Calculated properties

1. Pd1 Se2 Te2 [No. 12]: r²SCAN+rVV10 bulk interlayer spacing 6.54 Å, minimum interatomic separation between neighbouring layers 3.75 Å
2. C5H7N2O3PZn [No. 14]: r²SCAN+rVV10 bulk interlayer spacing 10.30 Å, minimum interatomic separation between neighbouring layers 2.34 Å
3. F6 Pd1 Ta1 [No. 12]: r²SCAN+rVV10 bulk interlayer spacing 3.62 Å, minimum interatomic separation between neighbouring layers 2.81 Å
4. GePO3F [P21/c]: r²SCAN+rVV10 bulk interlayer spacing 6.21 Å, minimum interatomic separation between neighbouring layers 2.69 Å